DFT results

r2SCAN+rVV10 gives Rb₃Cs₈O₄ (P3̄m1) a net magnetic moment of 0.00 μB per atom. DFT (r2SCAN) gives GaMgBaNaS₄ (I4̄) a net magnetic moment of 0.00 μB per atom. r2SCAN+rVV10 predicts that GeS₂ (Pmc2₁) has a net magnetic moment of 0.00 μB per atom. hybrid DFT (HSE06) gives Sr₃Li₄Ge₂N₆ (C2/m) a net magnetic moment of 0.00 μB per atom. DFT (r2SCAN) gives Ga₃MgGeN₅ (C222₁) a net magnetic moment of 0.00 μB per atom. DFT (r2SCAN) gives MoGeSi (P3₂12) a net magnetic moment of 0.00 μB per atom. DFT (r2SCAN) gives Nb₂TaTiC₂N₂ (R3̄m) a net magnetic moment of 0.00 μB per atom. DFT (r2SCAN) predicts that Cu4Au3 (Immm) has a net magnetic moment of 0.00 μB per atom.